clean NiSi(010) (Pnma setting, b the shortest axis), surface Si atom (bonded to 4 Ni and Si, and to Cl of the adsorbate; 0.1 Å above the adsorbate-free surface's top heavy atom) beside reacted SiMe2Cl2 (split into C2H6ClSi (on Ni and Si) and Cl (on Si)), surface coverage 0.89 nm⁻² by r2SCAN on r2SCAN+rVV10 geometries (remark: the thin slab distorts; the surface is metastable, as it has a lower form; other products may be lower) -> Bader charge of Si (ground state) 0.83 e, Bader charge of Si (with the core hole, counting its charge) 0.06 e
reaction Rh(SiH₃)(CO)⁺(g) → Rh(SiH₃)(g) + CO⁺(g) by ωB97M-V//ωB97X-D3(BJ) (remark: not checked against measurements) -> dissociation energy at 0 K 8.54 eV
bare Cu(111) versus amorphous HfO2 with 6.7 OH per nm², initial uptake of methoxo(methyl)bis(methylcyclopentadienyl)hafnium after the inhibitor acetylacetone (enol) (100 Pa; a full layer wherever it stays), precursor at 10 Pa by transition-state theory on rev-vdW-DF2//r2SCAN+rVV10 (no better than guessing on published processes) (remark: this method missed its lab check on sticking probabilities; first steps on ideal surfaces, not a film's selectivity; one patch of a glass that a learned potential made; the limits are for a further step that takes 1 s or no time; this approach missed its lab check on selectivity; uptake on Cu(111) may be too low; uptake on HfO2 is rough) -> lower limit of log10 of the uptake rate on Cu(111) over that on HfO2 (150 °C) 15.2, lower limit of log10 of the uptake rate on Cu(111) over that on HfO2 (250 °C) 12.4, upper limit of log10 of the uptake rate on Cu(111) over that on HfO2 (150 °C) 30.5, upper limit of log10 of the uptake rate on Cu(111) over that on HfO2 (250 °C) 24.9
the gas-phase dissociative electron attachment e⁻ + Me2C=CH2 → CH3C(CH)CH3 + H⁻, parent molecule: isobutene by CCSD(T)//ωB97X-D3(BJ) (remark: not checked against measurements) -> thermochemical threshold energy at 0 K 4.05 eV
second transition state in the aqueous cleavage of the Ti-O bond of Ti(OH)3-OSi(OH)3 (a cluster model of a silicate of Ti) by H2O2 (keeping its O-O bond), 3 further explicit waters, etchant at 1 mol/L, a path on which the metal first binds the new group; at this point: Ti-O breaks by B3LYP-D4/C-PCM -> Ti-O distance (bond to the leaving group) 3.059 Å, magnitude of the imaginary frequency 60 cm-1
gaseous ZrCl2Br2, name: dibromodichlorozirconium by ωB97M-V//ωB97X-D3(BJ) -> vertical ionization energy 11.02 eV
beta-Si3N4 (P63/m), Se on N's site, on the 2c site with 3 Si neighbours at a mean 1.73 Å by r2SCAN with HSE06 band edges (remark: a further charge may be stable; this method missed its lab check) -> highest stable charge 2 e, lowest stable charge -1 e
monatomic chlorine adsorbed on the Si-terminated (112) facet of tetragonal-phase MoSi₂ after adsorption of 14.5 oxygen atoms per square nanometer, supercell area of 1.24 nm² by RPBE//rev-vdW-DF2 (remark: the same calculation in rev-vdW-DF2 missed its lab check on clean surfaces; the surface itself rearranges; the layer rearranges into a higher form than its reference, and a lower one may exist; the layer has a lower arrangement that the search missed; may include a further rebuilding of the surface) -> adsorption energy (negative if bound) -2.88 eV, change in adsorption energy from the clean surface (positive if weaker) 0.57 eV
HCN on the mixed aluminum/iridium-terminated IrAl (110) surface by r2SCAN+rVV10//rev-vdW-DF2 (remark: the same calculation in rev-vdW-DF2 missed its lab check on binding energies) -> harmonic free energy of adsorption at 10 Pa (200 °C) -0.31 eV, harmonic free energy of adsorption at 10 Pa (300 °C) -0.06 eV, harmonic free energy of adsorption at 10 Pa (400 °C) 0.19 eV
gaseous AlCl2 by ωB97M-V//PBE0-D3(BJ) -> ground-state spin multiplicity 2
ZnO(0001) (wurtzite, hydroxylated, 5.6 bridging OH/nm²), N atom (bonded to 2 H and C, and to Zn of the surface; donating 2 H bonds to O) of intact adsorbed aniline, surface coverage 0.92 nm⁻² by r2SCAN+rVV10 (remark: the slab has an unscreened polarization field; a bond of the surface opens) -> bond length N-H 1.03 Å, bond length N-C 1.39 Å, bond length N-Zn (to the surface) 2.17 Å, shortest hydrogen-bond length from H to its acceptor (donated to O) 1.93 Å, height above the adsorbate-free surface's top heavy atom 0.6 Å
substitutional Ru at the Co site 3.0 Å below the Co/Si-terminated CoSi(100) surface by rev-vdW-DF2 (remark: this method missed its lab check on pure metals; the clean slab may be magnetic) -> substitution energy (Ru taken from solid Ru, Co returned to ferromagnetic solid Co) 0.25 eV
single Ag atom on pristine α-Al₂O₃(0001) by transition-state theory on HSE06//r2SCAN+rVV10 (remark: the same calculation in r2SCAN+rVV10 missed its lab check on barriers; the prefactor is assumed, and may be tenfold off) -> rate per path of hopping in the easiest direction (25 °C) 8e+09 s⁻¹, rate per path of hopping in the easiest direction (100 °C) 3.8e+10 s⁻¹, rate per path of hopping in the easiest direction (250 °C) 2.5e+11 s⁻¹
wurtzite ZnO doped with 50% Mg on the cation sites, (0001) epitaxial film, +2% biaxial strain, alloy modeled by one Zn₂₄Mg₂₄O₄₈ SQS by DFT (PBEsol) (remark: not checked against measurements) -> electromechanical coupling kt² 28.0 %
tetragonal (P42/nmc) HfO2 with Dy on 12.5% of the cation sites and compensating vacancies on 3.12% of the O sites, stress-free, one quasi-random Hf28Dy4O62 cell by r2SCAN+rVV10 (remark: this method missed its lab check; the tetragonal cell is distorted, and is tetragonal only on average) -> energy relative to the polar Pca21 phase -11.0 meV per formula unit
gaseous AuBr, name: gold monobromide by CCSD(T)//ωB97X-D3(BJ) (remark: not checked against measurements; includes a large, rough spin-orbit shift) -> vertical ionization energy 9.82 eV, adiabatic ionization energy 9.82 eV
RuSi (Pm3̄m), one Cl atom captured by the Si monovacancy, Cl coordinated by 8 Ru and 6 Si by RPBE on rescaled r2SCAN geometries (remark: not checked against measurements; the small cell strains the interstitial, raising its energy) -> binding energy of interstitial Cl to the vacancy (positive if they attract, without zero-point energy) 4.85 eV, binding energy of interstitial Cl to the vacancy (positive if they attract, with zero-point energy from r2SCAN) 4.87 eV
O₃ adsorbed on an amorphous Si₂N₂O surface terminated with 1.7 NH₂, 3.4 OH and 3.4 NH groups per nm², molecular adsorption, coverage 0.85 nm⁻² by r2SCAN+rVV10 (remark: the gap nearly closes, so it's sensitive to the cell and method; one small patch, and a learned potential made the glass; the surface is metastable, as it has a lower form; at best metastable, as a reacted form is lower in r2SCAN+rVV10) -> net Bader charge on the adsorbate -0.18 e, vacuum level shift on adsorption 0.14 eV
MoHCp adsorbed on Mo(111) by rev-vdW-DF2 -> net Bader charge on the adsorbate -0.37 e, work function change on adsorption (one adsorbate per 1.2 nm²) -0.40 eV, highest harmonic wavenumber of the adsorbate 3156 cm-1
ZrO₂ + 6.25 at.% Ni (cation basis), orthorhombic Pbca, antipolar, with 3.12% of O sites empty to balance the dopant charge, 0 GPa, Zr₃₀Ni₂O₆₂ quasirandom supercell, single configuration by HSE06 on r2SCAN+rVV10 geometries (remark: not checked against measurements) -> energy relative to the polar Pca21 phase -0.7 meV per formula unit
polar orthorhombic (Pca21) Hf₀.₅Zr₀.₅O₂ with Y on 6.25% of the cation sites and compensating vacancies on 1.56% of the O sites, Hf₁₅Zr₁₅Y₂O₆₃ SQS (one configuration), (001) film, in-plane strain 0% biaxial, single domain, long axis labelled 1, polarization axis labelled 3 with its sense taken from the fluorite parent by r2SCAN meta-GGA (remark: not checked against measurements) -> elastic constant C44 85 GPa, elastic constant C55 77 GPa, elastic constant C66 114 GPa
insertion reaction MoO₂Br₂ + SiH₂ → MoO₂(SiH₂Br)Br in the gas phase by transition-state theory with Eckart tunneling on PBE0-D3(BJ)//ωB97X-D3(BJ) (remark: the same calculation in ωB97M-V missed its lab check on rates; in ωB97M-V at 300 °C it's limited by collisions, so only an upper bound; overstated, as the saddle lies below the reactants; may be far slower at low pressure) -> log10 of the rate constant in cm³ molecule⁻¹ s⁻¹ (100 °C, high-pressure limit) -9.4, log10 of the rate constant in cm³ molecule⁻¹ s⁻¹ (200 °C, high-pressure limit) -9.3, log10 of the rate constant in cm³ molecule⁻¹ s⁻¹ (300 °C, high-pressure limit) -9.3, log10 of the rate constant in cm³ molecule⁻¹ s⁻¹ (400 °C, high-pressure limit) -9.2
hydrolytic Si–O bond scission by H₃O⁺ in aqueous acid for silicon oxynitride modeled as the Si(NHSiH₃)₂(OH)-OSiH₃ cluster, with 3 extra explicit water molecules and 1 M etchant, via an associative route by LC-ωPBE-D3(BJ)/SMD//B3LYP-D4 (remark: this method missed its lab check) -> Gibbs energy barrier at 25 °C (largest rise from the reactants or any minimum reached first) 59.6 kJ/mol, log10 of the Eyring rate per bond in s⁻¹ (25 °C, 1 mol/L of etchant) 2.4
the transition state for diffusion of H into the Al-terminated Al3Ta(110) surface, the most weakly bound atom of an adsorbed layer of 10.0 H atoms/nm² (7 per cell), with the others left on the surface, between its most stable site on the surface and that up to 2.15 Å deep by rev-vdW-DF2 -> height of H above the clean surface's top atoms -0.88 Å, distance from H to the nearest Al 1.80 Å, distance from H to the nearest Ta 1.80 Å, distance from H to the nearest H 2.13 Å, distance from H to the nearest other H of the layer 2.13 Å, Bader charge of H -0.82 e